Simulation summary

ordered Mg₀.₇₅Cd₀.₂₅Te [No. 215], Al replacing Mg, ordered alloy | DD-RSH-CAM (remark: spin-orbit coupling matters here, and is left out; this method missed its lab check) | (+/-) thermodynamic transition level above the valence band edge: 2.98 eV | (+/-) thermodynamic transition level below the conduction band edge: 0.38 eV
reaction cod* → cyclo[CH2CH2CHCHCH2CHCHCH]* + H* on Al/Cu-terminated θ-CuAl2(101), cod: 1,5-cyclooctadiene | optB88-vdW//rev-vdW-DF2 (remark: the same calculation in rev-vdW-DF2 missed its lab check) | intrinsic activation energy of the surface step, from the adsorbed reactant: 0.93 eV | apparent activation barrier, referenced to the gas-phase reactant: 0.16 eV
α-Ga₂O₃:Ta (R-3c) with Ta_Ga on 6.25% of Ga sites, 2.6×10²¹ cm⁻³, periodic charge-neutral doping, pristine r2SCAN lattice constants, SOC not included | DFT-r2SCAN (remark: not checked against measurements; dopant states pin the Fermi level, so the carrier count is an estimate) | centroid of the third-lowest spin-majority Ta d resonance in the CB relative to E_VBM: 5.48 eV | bottom of the third-lowest majority-spin Ta d level in the conduction band (above the valence band edge): 5.44 eV | top of the third-lowest majority-spin Ta d level in the conduction band (above the valence band edge): 5.54 eV | third-lowest majority-spin Ta-d level occupancy in the conduction band: 0.0 % | share on Ta of the third-lowest majority-spin Ta d level in the conduction band: 75 %
MgF2(110), reaction Mg* + F* + Zn(C2H5)2(g) → Mg(C2H5)* + ZnF(C2H5)(g) at a top Mg atom (originally bonded to 5 F), 1.58 nm² cell | ωB97M-V//r2SCAN+rVV10 (remark: not checked against measurements) | reaction energy of the ligand's uptake: 2.31 eV
6-atom Ti cluster on CH₃-terminated Si(111), with one CH₃ per top-layer Si atom, most stable structure located, not reacted with the substrate | HSE06+D3(BJ)//r2SCAN+rVV10 (remark: the same calculation in r2SCAN+rVV10 missed its lab check; may include a change of the surface itself; includes a change of depth between the clusters; rests on an intact structure that is metastable against reacting with the surface; the program warned about an electronic state) | energy required to break up into separate 4- and 2-atom clusters on the surface: 2.98 eV
bare θ-TaN(0001), ending in Ta, surface Ta atom (bonded to H and 3 N, and to O of the adsorbate; level with the adsorbate-free surface's top heavy atom; one of 2 alike) beside reacted MeOH (split into CH3O (on Ta) and H (on Ta)), coverage 1.12 per nm² | PBEsol ΔSCF on r2SCAN+rVV10 geometries (remark: its lab check passed, but had no case like this; the surface is metastable, as it has a lower form; its calibration, in a metal, may not carry over; other products may be lower) | EB(Ta 4f7/2) (EF = 0, calibrated to one experimental line): 22.99 eV
product complex of the gas-phase protolysis Ti(N(CH3)2)2Cl2 + HCl → Ti(N(CH3)2)Cl3 + HN(CH3)2, singlet state | PW6B95-D3(BJ)//ωB97X-D3(BJ) (remark: not checked against measurements) | H_rel (298 K, separated reactants as zero): -124.3 kJ/mol
Mn segregated to the coincidence interface between Rh(111) and TiN(001), optimal segregation site, A = 1.00 nm² per solute, coincidence lattice of 16:11 surface meshes, azimuthal rotation 4.3°, TiN strained by 2.4% and -0.8% | DFT-r2SCAN (remark: an idealized interface, with no sites tried inside the TiN) | distance from the Mn solute to the nearest Rh atom: 2.61 Å | net Bader charge of the Mn solute: 0.91 e | Hirshfeld-projected local moment on the Mn impurity atom: 3.73 μ_B | V_Vor(Mn solute): 14.1 Å³
the gas-phase ligand exchange SiCl3CH3 + Al(CH3)3 → SiCl2(CH3)2 + Al(CH3)2Cl | r2SCAN-D4//ωB97X-D3(BJ) (remark: not checked against measurements) | 298 K reaction enthalpy: -89.9 kJ/mol
Si₃H₈(ads) → SiH₃SiHSiH₃(ads) + H(ads) on Ti₅Si₃(0001) with mixed Si/Ti termination | harmonic transition-state theory on r2SCAN+rVV10//rev-vdW-DF2 (remark: the same calculation in rev-vdW-DF2 missed its lab check on barriers; run without spin, with rev-vdW-DF2's change with spin added; the program warned about an electronic state; it probably has a faster way to split) | log10 of the forward rate coefficient in s⁻¹ at 200 °C: 10.0 | log10 of the forward rate coefficient in s⁻¹ at 300 °C: 10.5 | log10 of the forward rate coefficient in s⁻¹ at 400 °C: 10.9 | log10 of the reverse rate constant in s⁻¹ at 300 °C, per site at unit coverages: -4.1 | log₁₀ of the surface reaction probability per collision from the gas phase at 300 °C: 0.0
surface reaction Si₂H₆_ad → SiH₃SiH₂_ad + H_ad on Si-terminated NiSi₂(111) in the presence of 15.6 coadsorbed Ni per nm², slab cell with a surface area of 1.15 nm² | optB88-vdW//rev-vdW-DF2 (remark: the same calculation in rev-vdW-DF2 missed its lab check on clean surfaces' barriers; the surface itself rearranges) | Ea,rev (from separately adsorbed products): 0.55 eV | apparent activation barrier, referenced to the gas-phase reactant: -1.56 eV
Zr diffusion along the coincidence-site-lattice interface between Cu(111) and Ti(0001), CSL-type match of 4:3 surface cells, in-plane rotation 30°, Ti strain -0.6% and -0.6% | DFT-r2SCAN (remark: this method missed its lab check; an idealized interface) | excess energy of Zr on a substitutional site over the most favorable Zr configuration there: 0.00 eV | energy of the Zr_Cu–V_Cu pair relative to the most stable Zr state there: 0.25 eV | relative stability of the Zr interstitial/interstitialcy (energy above the lowest-energy Zr state there): 0.72 eV
BP (F-43m) with 6.25% of the P atoms replaced by Te (2.7×10²¹ cm⁻³), periodic charge-neutral doping, pristine r2SCAN lattice constants, SOC not included | TASK on r2SCAN geometries (remark: the same calculation in HSE06 missed its lab check) | computed Eg(charged) − Eg(neutral) for the undoped host with as many extra electrons in jellium: -0.038 eV | optical effective mass m*_opt of the dopant-free host with as many extra electrons and a uniform neutralizing background: 0.416 m_e | unscreened Drude plasma energy with the dopants replaced by jellium at the same free-electron density: 2.98 eV
4H-SiC [P63mc], Ga on Si's site next to Mg on Si's site, 4H polytype, charge 0, spin 3/2, on the hexagonal site of Si and the quasi-cubic site of Si, about Cs symmetry, nucleus: Si with 4 C at 1.86 to 1.88 Å, 3.89 Å from the atom with the most spin, mean of 2 alike | DD-PBE0 on HSE06 geometries (remark: the isotropic part lacks core polarization) | isotropic hyperfine constant a(²⁹Si): 8.19 MHz | ²⁹Si dipolar hyperfine coupling T (A∥ = a_iso + 2T): -0.35 MHz
S on Si's site with added H near the interface of pseudomorphic Si0.75Ge0.25 on Si(001), at a depth of 3.4 Å in the Si from interface 1 | DFT-r2SCAN (remark: one site in one model; the same calculation in HSE06 missed its lab check) | defect transition level (+1/0) above EV of Si₀.₇₅Ge₀.₂₅: 0.46 eV
BH2 adsorbed on Mo(110) precovered with 2.3 acac per nm², 1.75 nm² cell, acac: acetylacetonate | RPBE//rev-vdW-DF2 (remark: the same calculation in rev-vdW-DF2 missed its lab check on clean surfaces; the layer rearranges into a higher form than its reference, and a lower one may exist; the layer has a lower arrangement that the search missed) | formation energy with BH₃(g) and H₂(g) as reference states: -1.66 eV